DFT results

Formula	Space group	Functional	Result
Cs(NH3)NH2	Pnma	DFT-r2SCAN	elastic tensor component C11 18.3 GPa; elastic tensor component C12 10.2 GPa; elastic tensor component C13 7.3 GPa; elastic tensor component C22 28.4 GPa; elastic tensor component C23 10.3 GPa; elastic tensor component C33 28.2 GPa
Hf6ZnGa	P4/mmm	DFT-r2SCAN	bare Drude plasma energy 3.52 eV; position of the lowest plasmon resonance 17.36 eV; LSPR quality factor −ε′/ε″ (λ = 633 nm) 0.11; solar absorptance of an opaque sample 37 %; T_vis of a 10 nm film 19 %; bandwidth of hyperbolic dispersion 0.00 eV